DFT results

crystal; space group; method; result
tetragonal KTlTe2; I-4; r2SCAN+rVV10; "theoretical density 6.05 g/cm³; energy relative to the most stable decomposition products 22 meV per atom; E_coh 2.71 eV atom⁻¹"
monoclinic Mn(SeO3)2; P2_1/c; r2SCAN+U+rVV10; theoretical density 4.21 g/cm³
hexagonal V3O2N2H; P-6m2; PBE; "theoretical density 5.39 g/cm³; energy relative to the most stable decomposition products -19 meV per atom; E_coh 5.91 eV atom⁻¹; DOS(E_F) 0.10 per eV per atom"
LaSeS; P21/c; r²SCAN; "theoretical density 5.62 g/cm³; energy relative to the most stable decomposition products -15 meV per atom; E_coh 5.24 eV atom⁻¹"